[r2SCAN+rVV10] LaSbAs₂ in Cm, no. 8: single-crystal elastic constant C46 = -4.6 GPa
[r²SCAN] Ni₃Cu₂ in R-3m, no. 166: unscreened plasma energy of the conduction electrons = 6.45 eV, minimum Drude plasma frequency over polarization directions = 5.99 eV, lowest plasmon energy = 10.98 eV, LSPR quality factor −ε′/ε″ (λ = 633 nm) = 0.64, solar absorptivity of the opaque material = 29 %, visible light transmittance of a 10 nm film = 24 %
[r²SCAN] CoRh₂Pt in P4/mmm, no. 123: real part of the dielectric function at 633 nm = -24, ε″(633 nm) = 31
[r²SCAN] VWMo₆ in P4/mmm, no. 123: spectral width of the indefinite-permittivity range = 0.00 eV, mean ε2 over 800–2500 nm (interband only, no Drude term) = 29
[r²SCAN] HfZrRu in I4mm, no. 107: ε2 at 0.5 eV excluding the intraband (Drude) term = 73, ε2 at 0.75 eV excluding the intraband (Drude) term = 35, ε2 at 1 eV excluding the intraband (Drude) term = 24, ε2 at 1.25 eV excluding the intraband (Drude) term = 19, ε2 at 1.5 eV excluding the intraband (Drude) term = 16, ε2 at 2 eV excluding the intraband (Drude) term = 21
[r²SCAN] La₇Ge₃ in P6₃mc, no. 186: shear elastic modulus = 23.1 GPa, Young's modulus E = 58.8 GPa, ν = 0.27, theoretical density = 6.14 g/cm^3, modulus of hydrostatic compression = 41.3 GPa, universal anisotropy index A^U = 0.21
[r²SCAN] Sr2Ag2In in P4/mbm: principal EFG component Vzz at the In site = 6.71 ×10²¹ V/m², asymmetry parameter of the electric field gradient at In = 0.00, abs(CQ) for In = 125 MHz, frequency of the uppermost In NQR line = 20.9 MHz
[r²SCAN] Rh2NiSb in I4/mmm: rhodium 4d occupation number per atom = 8.5, occupied Rh 4d band center relative to the Fermi level = -2.82 eV, nickel 3d occupation number per atom = 8.8, occupied Ni 3d band center relative to the Fermi level = -1.83 eV, antimony 5s occupation number per atom = 1.5, occupied Sb 5s band center relative to the Fermi level = -11.07 eV
[r²SCAN] Ta₃AlN in Cmcm, no. 63: bulk elastic modulus = 233 GPa
[r²SCAN] Ni₁₂Sn₃Bi in P4/mmm, no. 123: computed energy band gap = 0.00 eV
[r²SCAN] Cs₂Pa₃O₈ in C2/m, no. 12: magnetic moment per atom = 0.08 μ_B/atom
[r²SCAN] BaSrAgAu in F-43m, no. 216: ε2 at 3 eV excluding the intraband (Drude) term = 7.1, ε2 at 5 eV excluding the intraband (Drude) term = 5.1